| Crystal | Space group | System | Functional | Remark | Calculated band-gap energy [eV] |
|---|---|---|---|---|---|
| Ca2 Mg1 Te3 | Cc | - | HSEsol | - | 3.48 |
| Al1 As1 B1 Sb1 | Pmm2 | - | HSE12 | doubtful | 0.27 |
| Mg5ZnSe6 | Cm | - | r2SCAN meta-GGA | - | 2.89 |
| 3R-MoS2 | R3m | under an applied pressure of 4 GPa | HSE06+D3(BJ) | - | 0.98 |